Calculated properties

RbKTl2BrCl3 (space group Pm); PBEsol; Voigt–Reuss–Hill shear modulus 8.05 GPa; Hill Young's modulus EH 21.21 GPa; maximum zone-centre vibrational frequency of the computational cell 145.6 1/cm; E_mix (ref. RbKTl2Cl4 and RbKTl2Br4, both P2/m) 1.560 meV atom⁻¹; Poisson's ratio from the Hill-averaged bulk and shear moduli 0.317; vL (polycrystal) 2.591 km s⁻¹
tetragonal La1 Sn2 (space group I41/amd); r2SCAN; ΔHf -0.62 eV atom⁻¹
Rb2PdF3Cl (space group Amm2), +4.5% shear strain between [001] and [010]; WC; calculated Eg^dir 1.697 eV
hexagonal Al3 Cu1 Hf3 Si2 (space group P-62m); rVV10; average volume per atom 16.5 Å³/atom
tetragonal As1 Cu1 Ga2 S2 (space group I-4m2), -1% [100] uniaxial strain; r2SCAN; calculated band gap 0.41 eV
2H-YCuO2 (space group P63/mmc); PET-OMAD-S+D3(BJ) (machine-learned potential); lattice thermal conductivity at 300 K, averaged over x, y and z 12.88 W/m·K; in-plane (⊥ c) lattice thermal conductivity at 300 K 12.39 W/m·K; κph ∥ c at 300 K 13.86 W/m·K; Tr(κL)/3 at 300 K with zero isotopic mass variance 12.98 W/m·K
15R-zinc sulfide, uniaxially strained by -4.5% along [1-100], zero transverse strain; PBEsol; low-frequency dielectric constant 8.5 [experiment: unstrained ZnS (phase not stated): static permittivity = 8.6 (at 94 GHz)]
FeNi5 (space group Cmmm); PBEsol (remark: without LO-TO splitting); highest-frequency Γ mode without LO–TO splitting 291 1/cm